Calculated properties

compound & symmetry & case & functional & remark & result \\
\hline
conversion of H2O2 and Ti(OH)(OSiH3)3 to Ti(OH)(OOH)(OSiH3)2 and SiH3(OH) in an aqueous medium & - & 1 M undissociated species in pure water, implicit solvent only & ωB97M-V/SMD//B3LYP-D4 & checked against only a few measurements & change in Gibbs energy on reaction at 25 °C 14.5 kJ/mol; electronic reaction energy 9.3 kJ/mol \\
wurtzite AlN & - & hafnium-hydrogen pair (Hf_Al–H_i), charge -1, C1 symmetry, local vibrational mode: the 2nd highest of 3 & RPBE at r²SCAN's lattice & - & harmonic frequency ω 1467 cm⁻¹ \\
gaseous AlH2(OH) & - & name: dihydrido(hydroxo)aluminium & binary-encounter-Bethe (BEB) theory on G0W0 levels//ωB97X-D3(BJ) & this method missed its lab check & total electron ionization (EI) cross-section maximum 5.71 Å² \\
insertion Ti(CH3)Cl3(g) + SiCl2(g) → Ti(SiCl3)(CH3)Cl2(g) & - & - & ωB97M-V//ωB97X-D3(BJ) & this method missed its lab check on transition metals' reaction enthalpies & Δ_rH(298 K) -53.1 kJ/mol; ΔG of reaction at 100 °C and 1 bar 6.8 kJ/mol; ΔG of reaction at 200 °C and 1 bar 24.5 kJ/mol; ΔG of reaction at 300 °C and 1 bar 42.4 kJ/mol; ΔG of reaction at 400 °C and 1 bar 60.3 kJ/mol \\
clean amorphous HfO2 after replacing O with 2 Cl at 2.5 nm⁻² & - & recoil ejection of HfCl from the surface, single trajectory, E_recoil = 19.79 eV, HfCl with its bridging ligands kicked collectively along the outward normal, 3 Hf–O + 3 Hf–Cl + 1 Cl–Hf bonds to the surface, Hf depth 3.63 Å below the top atom, cell area 1.19 nm², 0 K, leaving fragment = kicked atoms + ligands still attached − any lost & r²SCAN molecular dynamics & may be off, as the trajectory didn't conserve energy well; a learned potential made the glass & maximum backward pull on the departing fragment 7.88 eV/Å; rise of the departing fragment at the greatest force 0.84 Å \\
α-quartz SiO2(10-10) with 7.6 vicinal silanols per nm², after adsorbing 4.6 HF per nm² & - & A = 1.31 nm² per surface cell & RPBE//r²SCAN+rVV10 & - & vacuum level shift relative to the unmodified surface, referenced to the electrostatic potential deep in the slab 0.22 eV \\
single Sn atom adsorbed on Ru(10-10) & - & - & PBEsol & the same calculation in r2SCAN+rVV10 missed its lab check on metal adatoms & E_ads (vs. isolated atom, negative = bound) -5.475 eV \\
aq. HO2⁻ oxidation of Si(SiH3)F2-SiH3 (Si-Si bond, Si cluster model) & - & 1 further explicit water, etchant at 1 mol/L, multistep oxidation & ωB97M-V/SMD//B3LYP-D4 & this method missed its lab check; with so few waters the separated reactants lie too high, so the etchant seems too reactive & electronic energy of the pre-reaction complex with respect to the separated reactants -33.0 kJ/mol; ΔE_el (separated reactants → INT1 adduct) -51.3 kJ/mol; electronic energy of the second transition state relative to the separated reactants (Si-O forms and Si-O breaks) -50.8 kJ/mol; electronic energy of the second intermediate relative to the separated reactants (with the bond whole) -64.0 kJ/mol; electronic energy of the third transition state relative to the separated reactants (Si-O forms and Si-O breaks) -50.2 kJ/mol; ΔE(IM3, adduct) relative to separated reactants -116.3 kJ/mol \\
P-4m2 InAlP2 doped with 1.4×10²¹ cm⁻³ Sn (12.5% of the In sites) & - & ordered alloy, periodically repeated neutral dopants, lattice constants fixed at the undoped r2SCAN values, no SOC & TASK on r²SCAN geometries & not checked against measurements; its carriers are neither clearly free nor bound & CBM weight on Sn 11 %; E_c(minority spin) − E_c(majority spin) 0.050 eV \\
bare rutile GeO2(110) & - & ordered monolayer of the carboxylic acid C7H6O2 (R-COOH → RCOO* + H*, R = phenyl, H* on a surface anion) & BEEF-vdW on rev-vdW-DF2 geometries & not checked against measurements; sensitive to the slab's thickness; a small difference, which magnifies errors & ΔE_rxn per additional molecule for a coverage change from 2.80 to 3.74 nm⁻² (exothermic if negative) -1.3 eV; ΔE_rxn per additional molecule for a coverage change from 3.74 to 4.20 nm⁻² (exothermic if negative) -0.3 eV \\
intermediate of the gas-phase ligand exchange Sc(Me-amd)3 + AlH3 → ScH(Me-amd)2 + AlH2(Me-amd) & - & singlet, with both the old and the new bonds; Me-amd: N,N'-dimethylacetamidinate & ωB97X-D3(BJ) & - & relative entropy at 298 K and 1 bar (vs. separated reactants) -173.4 J/(mol K); d(Sc–Al) of the additional bond between the reactants 2.98 Å; Mayer bond order for the additional inter-reactant Sc-Al bond 0.17; overall charge on the first reactant's atoms by Hirshfeld (stockholder) partitioning 0.22 e \\
clean NiSi(010) surface (indexed in Pnma with b as the shortest axis) & - & surface Ni atom (bonded to H and 4 Si, and to Si of the adsorbate; 0.2 Å above the adsorbate-free surface's top heavy atom) beside intact adsorbed SiH2(NEt2)2, adsorbed at a surface density of 0.44 × 10¹⁴ per cm² & r²SCAN on r²SCAN+rVV10 geometries & the thin slab distorts; the surface is metastable, as it has a lower form & ground-state Bader charge of Ni -0.52 e; Bader charge of Ni with the core hole (hole charge included) -0.13 e \\
HfSiO4 & I41/amd & Al on Si's site next to interstitial H, charge +1, spin 1/2, about C1 symmetry, nucleus: Al with 4 O at 1.68 to 1.81 Å, part of the defect, 1.81 Å from the atom with the most spin & DD-PBE0 on HSE06 geometries & - & e²qQ/h of ²⁷Al -19.6 MHz; spin-up minus spin-down electron count in the atom's Voronoi cell -0.003 electrons \\
amorphous oxide with a metal composition of In:Ga:Zn = 2:1:2 & - & O atom (bonded to 1 In, 1 Ga and 1 Zn; 3.41 Å from the defect) at an O vacancy with one H 2.2 Å away (charge -1; as H on metal; the missing O was bonded to 1 In and 3 Zn; the metals nearest to the vacant site are Zn at 1.5 Å, In at 1.9 Å, Zn at 2.4 Å, Zn at 2.5 Å and Zn at 3.7 Å) & LAK on r²SCAN geometries & such values missed their lab check; a learned potential made the glass; metals trap two of the electrons, and in HSE06 such forms are almost never as stable as charge +1 & ¹⁷O QCC (C_Q) 4.90 MHz \\
MIM capacitor with TiN(001) electrodes, amorphous HfO2 and amorphous SiO2 dielectrics and 1.7 added O per nm² & - & Si atom (bonded to 3 O at 1.64 to 1.65 Å and 1 N at 1.67 Å; bonded to the added N; 3.6 Å into the amorphous SiO2 from the electrode's outer plane) at N on O's site (2.1 Å into the amorphous SiO2 from the electrode's outer plane) in a stack & r²SCAN ΔSCF & atoms' shifts narrowly missed their lab check; one small model of the interface; the stack has a lower, rebuilt form; the oxide's binding energies are probably too high & Si 2p BE (vs. E_F, calibrated to one measured line) 102.02 eV \\
SiMe3(OMe) adsorbed on Si(111), with one H on each top Si atom & - & molecular adsorption, coverage 0.87 nm⁻² & RPBE-D3//r²SCAN+rVV10 & not checked against measurements & binding energy to the surface (negative if bound) -0.33 eV \\